{"compound": "Pd3Au3Hg2Cd5", "space_group": "C2/m", "method": "r2SCAN", "atomic volume [Å3/atom]": 18}
{"compound": "Co2VF6", "space_group": "P4_2/mnm", "system": "element: Co", "method": "r2SCAN+U (U by linear response)", "r2SCAN+U band gap (own U, no V) [eV]": 4.46}
{"compound": "Pr12Ni6Tl(100) surface", "space_group": "Im-3", "method": "BEEF-vdW, on RPBE's structures", "E_ads(H) from BEEF-vdW [eV]": -0.65, "CO adsorption energy (BEEF-vdW) [eV]": -1.84, "difference in adsorption energies (H minus CO) at the BEEF-vdW level [eV]": 1.20}
{"compound": "NbSeS2", "space_group": "P-1", "method": "r2SCAN+rVV10", "E_form [eV/atom]": -0.9}